Calculated properties

PW6B95-D3(BJ)//ωB97X-D3(BJ) gives the product complex of the gas-phase reaction HfCpCl3 + SiH(OSiH3)3 → HfHCl3 + Si(OSiH3)3(cyclo[CHCHCHCHCH]) (singlet; second reactant: a molecular model of a hydride; surface modeled: silica) (remark: not checked against measurements) an enthalpy at 298 K relative to the separated reactants of 96.2 kJ/mol.